Computed values

| Compound | System | Theory | Remark | Binding energy of occupied level 7 (counted from the highest, with levels of like energy grouped) [eV] | Binding energy of occupied level 8 (counted from the highest, with levels of like energy grouped) [eV] | Binding energy of occupied level 9 (counted from the highest, with levels of like energy grouped) [eV] | Binding energy of occupied level 10 (counted from the highest, with levels of like energy grouped) [eV] | Binding energy of occupied level 11 (counted from the highest, with levels of like energy grouped) [eV] | Binding energy of occupied level 12 (counted from the highest, with levels of like energy grouped) [eV] |
|---|---|---|---|---|---|---|---|---|---|
| gaseous Ta(NEt)Br3 | name: tribromo(ethylimido)tantalum | G0W0@ωB97X-D3(BJ)//ωB97X-D3(BJ) | not checked against measurements | 13.2 | 13.5 | 13.5 | 14.2 | 15.6 | 16.2 |